Computed values

Q: What does PBE give for monoclinic AlGa3In2N6 in Cm, no. 8 (+1.2% biaxial strain in the (100) plane)?
A: The lattice constant a is 12.20 Å, the lattice constant b is 3.349 Å, the lattice constant c is 7.960 Å, the density is 5.824 g/cm³, the mean distance to the nearest neighbour is 1.987 Å and the shortest distance from N to its first shell of neighbours is 1.938 Å.